Computed values

WTeS in P63mc | r²SCAN | density 8.53 g/cm³ | energy relative to competing phases 90 meV atom⁻¹ | cohesive energy (E_coh) 4.82 eV per atom
beta-boron trioxide in Cmc21 | r²SCAN | density 3.10 g/cm³ | energy relative to competing phases 11 meV atom⁻¹ | cohesive energy (E_coh) 6.71 eV per atom; vs expt.: density = 3.11 g/cm³ (B2O3-II); B2O3 (phase not stated): cohesive energy = 3145.7 kJ/mol, or 6.5206 eV per atom (298.15 K, enthalpy of atomisation at 298 K)
Bi4Y5Se in I4/m | r2SCAN+rVV10 | density 7.61 g/cm³ | energy relative to competing phases 9 meV atom⁻¹ | cohesive energy (E_coh) 4.77 eV per atom | density of states at the Fermi level 0.23 per eV per atom
Lu10Li10O19 in P2 | r²SCAN | density 7.38 g/cm³ | energy relative to competing phases 27 meV atom⁻¹ | cohesive energy (E_coh) 5.98 eV per atom
Cu2WTe4 in P-421c | rev-vdW-DF2 | density 6.44 g/cm³ | energy relative to competing phases 96 meV atom⁻¹
Al3MgCu2PS5 in P-4m2 | r²SCAN | density 3.03 g/cm³ | energy relative to competing phases 25 meV atom⁻¹ | cohesive energy (E_coh) 4.23 eV per atom
In2RaTe4 in Cccm | r2SCAN+rVV10 | density 5.78 g/cm³ | energy relative to competing phases 20 meV atom⁻¹ | cohesive energy (E_coh) 3.34 eV per atom
MnCrTiO7 in P-3 | r2SCAN+U+rVV10 | density 3.87 g/cm³
antifluorite rubidium monoxide | r²SCAN | density 4.04 g/cm³ | energy relative to competing phases -129 meV atom⁻¹ | cohesive energy (E_coh) 2.50 eV per atom; vs expt.: density = 4 g/cm³ (cubic, 298 K), cohesive energy = 2.58 eV per atom (heats of formation)
Mg2PN3 in Cmc21 | r²SCAN | density 3.12 g/cm³ | energy relative to competing phases -244 meV atom⁻¹ | cohesive energy (E_coh) 4.65 eV per atom
Cu2Ba2O3 in C2/m | r²SCAN | density 5.05 g/cm³ | energy relative to competing phases 41 meV atom⁻¹ | cohesive energy (E_coh) 4.75 eV per atom
ZnRh2Mn in Fm-3m | r²SCAN | density 10.01 g/cm³ | cohesive energy (E_coh) 4.36 eV per atom | density of states at the Fermi level 0.599 per eV per atom